Calculated properties

## KCdZnF6 [P312]
HSE06 hybrid DFT results
calculated E_g: 0.63 eV

## KGeICl2 [P2_1/m, monoclinic]
r2SCAN+rVV10 shifted to the HSE06 gap results
Abbe's number: 7.1

## orthorhombic Sr2Si, electrons as charge carriers
r2SCAN + SOC results
remark: The undoped crystal's own electrons and holes change the coefficient by 10 μV/K or more up to 10¹⁹ per cm³ at 900 K, and the second set's often at heavier doping and lower temperature too. Those values hang on the gap, and on giving electrons and holes the same relaxation time. r2SCAN usually makes a gap too narrow
maximum PF/τ at 300 K: 6.1 ×10¹⁰ W/(m K² s)

## Y6TeO12 [R-3], interstitial Te
r2SCAN with HSE06 band edges results
remark: further charges may be stable
E_em (radiative h⁺ capture, initial charge +3): 0.83 eV

## HfCe2K2S6 [C2/m, monoclinic]
r2SCAN+rVV10 shifted to the HSE06 gap results
photon energy at which the direct absorption coefficient reaches 1 μm⁻¹: 2.90 eV
calculated onset–gap separation (E_onset − E_gap): 0.12 eV
photon energy at which the direct absorption coefficient reaches 10 μm⁻¹: 5.26 eV
direct-transition absorption coefficient α(589 nm): 0.00 per μm
ideal solar conversion efficiency of a 0.5 micron thick PV cell without phonon-assisted absorption: 5.2 %

## Ba2Cu2NiF12 [P-1]
r2SCAN+U shifted to the HSE06 gap results
direct-transition absorption coefficient α(589 nm): 8.1 per μm

## IrCuCa2N2 [Pmmm, orthorhombic], 193Ir Mössbauer spectrum
r2SCAN meta-GGA results
QS(Ir): -9.89 mm/s
electric field gradient V_zz at Ir: -64.1 ×10²¹ V/m²
η of the EFG at Ir: 0.09

## CuCo3Sc4 [P4/mmm, tetragonal]
r2SCAN meta-GGA results
magnon energy bandwidth: 585 meV

## AuPbAg2Cl6 [P-1, triclinic]
r2SCAN+rVV10 results
electric field gradient V_zz at Au: 3.75 ×10²¹ V/m²
η of the EFG at Au: 1

## hexagonal InN (0001)A grown on hexagonal CdS (10-10)
r2SCAN+rVV10 results
interface dipole Δ: -1.17 eV

## In3Ir2Hf3 [P-62m, hexagonal]
r2SCAN meta-GGA results
magnitude of the Ir quadrupole coupling constant: 420 MHz
highest ν_NQR(Ir): 210 MHz

## Sn4AuPt3Sr2 [P-4m2, tetragonal]
r2SCAN meta-GGA results
magnitude of the Au quadrupole coupling constant: 43.5 MHz
highest ν_NQR(Au): 21.8 MHz